Simulation summary

tetragonal NaCd₂InTe₄ (I4̄2m) | r2SCAN+rVV10 | density ρ 5.03 g/cm3 | E_hull (compound itself excluded from the hull) 25 meV atom⁻¹ | cohesive energy of the solid 2.64 eV/atom